Computed values

* CdTe [F-43m], in shear on (111) along [1-10], other stresses relaxed: r²SCAN strain normal to the shear plane at 21% shear strain -0.6 %, strain normal to the shear plane at 24.5% shear strain -0.9 %, strain normal to the shear plane at 28% shear strain -1.4 %, strain normal to the shear plane at 31.5% shear strain -1.9 %, strain normal to the shear plane at 35% shear strain -2.4 %, strain normal to the shear plane at 38.5% shear strain -2.8 %
* OH-terminated amorphous InGaZnO$_4$ (6.9 OH nm⁻²), intact adsorbed Hf(NMe2)4, coverage = 0.86/nm2: r2SCAN on r2SCAN+rVV10 geometries (remark: one small patch, and a learned potential made the glass; the surface is metastable, as it has a lower form) ΔE$_{vac}$ relative to the adsorbate-free surface -0.36 eV
* amorphous HfO$_2$ surface with an OH density of 6.7 nm⁻², reaction O-H* + GaMe3 → O-GaMe2* + CH4 (GaMe3 = trimethylgallium), 10 Pa gas pressure, 1.19 nm² cell: transition-state theory on ωB97M-V//r2SCAN+rVV10 (remark: not checked against measurements; one patch of a glass that a learned potential made) activation energy from the local Arrhenius slope for gaseous product desorption at 250 °C 0.12 eV, log10(k$_{des}$/s⁻¹) of the gaseous product at 250 °C 11.5
* gas-phase reaction IrH$_2$F⁻ → IrH$_2$ + F⁻: ωB97M-V//ωB97X-D3(BJ) (remark: not checked against measurements) dissociation energy at 0 K 3.00 eV